{"formula": "monoclinic In5Ga2Sn5", "sg": "C2/m", "xc": "DFT (r2SCAN)", "N(E_F) with SOC [per eV per atom]": 0.46}
{"formula": "monoclinic Sr3Au2In4", "sg": "C2/m", "xc": "DFT (r2SCAN)", "N(E_F) with SOC [per eV per atom]": 0.47}
{"formula": "tetragonal Sr5Pt2In", "sg": "I4/mcm", "xc": "DFT (r2SCAN)", "N(E_F) with SOC [per eV per atom]": 0.36}
{"formula": "tetragonal Pd9Zn2Sb", "sg": "P4/mmm", "xc": "DFT (r2SCAN)", "N(E_F) with SOC [per eV per atom]": 0.82}
{"formula": "orthorhombic Y2AuSn3", "sg": "Fmmm", "xc": "DFT (r2SCAN)", "N(E_F) with SOC [per eV per atom]": 0.43}
{"formula": "tetragonal YPdAu", "sg": "I4mm", "xc": "DFT (r2SCAN)", "N(E_F) with SOC [per eV per atom]": 0.45}
{"formula": "Pu", "sg": "P21/m", "xc": "DFT (r2SCAN)", "N(E_F) with SOC [per eV per atom]": 2.00}
{"formula": "hexagonal TaP", "sg": "P-6m2", "xc": "DFT (r2SCAN)", "N(E_F) with SOC [per eV per atom]": 0.13, "E_coh (SOC) [eV atom⁻¹]": 6.47}
{"formula": "tetragonal Ba2Au4In3Sn", "sg": "P-4m2", "xc": "DFT (r2SCAN)", "N(E_F) with SOC [per eV per atom]": 0.55}
{"formula": "monoclinic Ta2VTe6", "sg": "C2/m", "xc": "r2SCAN+rVV10", "N(E_F) with SOC [per eV per atom]": 0.27}
{"formula": "monoclinic Ac2MgRhO6", "sg": "P2_1/c", "xc": "DFT (r2SCAN)", "N(E_F) with SOC [per eV per atom]": 0.18}
{"formula": "orthorhombic Y7Te", "sg": "Cmcm", "xc": "DFT (r2SCAN)", "N(E_F) with SOC [per eV per atom]": 0.72}
{"formula": "ScZnAlSn", "sg": "Pmmm", "xc": "DFT (r2SCAN)", "N(E_F) with SOC [per eV per atom]": 0.38}
{"formula": "orthorhombic Zr2TiIr3", "sg": "Imma", "xc": "DFT (r2SCAN)", "N(E_F) with SOC [per eV per atom]": 0.43, "E_coh (SOC) [eV atom⁻¹]": 6.74}
{"formula": "Ca5Zn2Bi5", "sg": "C2/m", "xc": "r2SCAN+rVV10", "N(E_F) with SOC [per eV per atom]": 0.40}
{"formula": "tetragonal Ti2MoSb", "sg": "P4/mmm", "xc": "DFT (r2SCAN)", "N(E_F) with SOC [per eV per atom]": 0.66}